Computed values

O₆Si₂Sn in C2/c, under biaxial strain of +1% in the (100) plane, other dimensions fixed by PBEsol => lowest optical-branch frequency at the BZ center (negative for an imaginary mode) 119.5 cm⁻¹, average ε∞ 3.096, polarization-averaged long-wavelength refractive index 1.760
As₂Cl₂MnMo in Cm, ε_biax = +1.6% in the (001) plane by rev-vdW-DF2 => longest As–X distance (X = first-shell neighbor) 2.618 Å, lattice strain perpendicular to the (001) planes -2.345 %
Bi2RuFeO6 in C2/m, at 3 GPa by r²SCAN => longest Fe–X distance (X = first-shell neighbor) 1.992 Å, volumetric change -2.131 %
ordered SnS₀.₂₅SeTe₀.₇₅ in Pm by PET-OMAD-S (machine-learned potential) (remark: doubtful: it includes the strain energy of another functional's geometry) => formation energy per atom -0.1 eV/atom
AsO₃Ru in R3m, ε_biax = +0.8% in the (0001) plane by PBEsol => V/N 13 Å³ per atom
B2 CoFe in Pm3̄m, ε_biax = -2% in the (001) plane by SevenNet-l3i5 (machine-learned potential) => E(ε) − E(0) 0.058 meV/atom, direction-averaged in-plane stress σip (positive for tension) 0.166 GPa
ordered Sc₀.₈₇₅In₀.₁₂₅N in P2/m by PET-OMat-S+D3(BJ) (machine-learned potential) => lowest optical-branch frequency at the BZ center (negative for an imaginary mode) 117.3 cm⁻¹
CoPtGeSi in Pmm2 by PET-OMat-S (machine-learned potential) => modulus of rigidity (Hill average) 55.35 GPa, polycrystalline Young's modulus (Hill) 150.1 GPa, Voigt-Reuss-Hill Poisson ratio ν_VRH 0.356, longitudinal sound velocity vl (polycrystalline) 4.831 km s⁻¹, S-wave velocity of the polycrystalline material 2.285 km s⁻¹, θD from elastic constants 318.4 K